With a constant relaxation time in r2SCAN with spin-orbit coupling, we obtain for Ba₂MgCl₆ (Fm3̄m, no. 225) (temperature: 600, doping: 21) a S (n-type, 10²¹ cm⁻³, 600 K, constant τ) of -52 uV/K and a Seebeck coefficient at 600 K and a hole concentration of 10²¹ cm⁻³ in the constant relaxation time approximation of 270 uV/K. With a constant relaxation time in r2SCAN with spin-orbit coupling, we obtain for PbPtCl₆ (R3̄m, no. 166) a S (n-type, 10²¹ cm⁻³, 600 K, constant τ) of -105 uV/K and a Seebeck coefficient at 600 K and a hole concentration of 10²¹ cm⁻³ in the constant relaxation time approximation of 185 uV/K. Calculations on CsK₂As (Fm3̄m, no. 225) (temperature: 600, doping: 21) with a constant relaxation time in r2SCAN with spin-orbit coupling yield a S (n-type, 10²¹ cm⁻³, 600 K, constant τ) of -59 uV/K and a Seebeck coefficient at 600 K and a hole concentration of 10²¹ cm⁻³ in the constant relaxation time approximation of 184 uV/K. Calculations on CsNbF₆ (R3̄, no. 148) (temperature: 600, doping: 21) with a constant relaxation time in r2SCAN with spin-orbit coupling yield a S (n-type, 10²¹ cm⁻³, 600 K, constant τ) of -269 uV/K and a Seebeck coefficient at 600 K and a hole concentration of 10²¹ cm⁻³ in the constant relaxation time approximation of 318 uV/K.